Computed values

Calculations on Co1 Ni1 Pt2 Si2 (R3m) with PBEsol yield a density of states within about 0.4 eV of the Fermi level of 0.439 states/eV per atom. Calculations on P substituting for Pb in Sn2PbSi5 (Cm) (1 in 4) with r²SCAN yield a density of states within about 0.4 eV of the Fermi level of 0.142 states/eV per atom.